Simulation summary

At the PBE0-D3(BJ)//ωB97X-D3(BJ) level, the bimolecular gas-phase exchange Co(CH2CHCH2)(CO)3 + SiH2Cl2 → CoCl(CO)3 + SiH2ClCH2CHCH2 (remark: not checked against measurements) shows an enthalpic barrier at 298 K from infinitely separated reactants along the triplet reaction path of 114.8 kJ/mol.